Compound & Symmetry & System & Method & Remark & Result \\
\hline
Ca-Au-Bi compound CaAuBi & Cmc2$_{1}$ & V$_{Ca}^{×}$ center, 24-atom cell & optB88-vdW & doubtful: the average over energy may be far from the value at the Fermi level itself, and can even change the other way & density of states within about 0.4 eV of the Fermi energy 0.247 states/eV per atom \\
Ti$_{3}$IrO (titanium iridium oxide) & Cmcm & Ru$_{Ir}$ center, 1 in 6 & r2SCAN+rVV10 & - & density of states within about 0.4 eV of the Fermi energy 0.614 states/eV per atom \\
Pd$_{5}$S$_{2}$ (palladium sulfide) & C2/c & (001) facet, 8.0 Å film & HSEsol & doubtful: it includes the strain energy of another functional's geometry & surface energy σ 0.9 J/m^2 \\
Pb4SnSe2Te3 & Imm2 & (010) surface, 12.6 Å film & HSE06 & - & ionization potential (IP) 4.6 eV \\